Simulation summary

At the rev-vdW-DF2 level, Hf(NEtMe)4 adsorbed on bare Pt(111) (coverage 0.60 per nm², intact) shows a shortest adsorbate–surface Hf–Pt distance of 2.84 Å.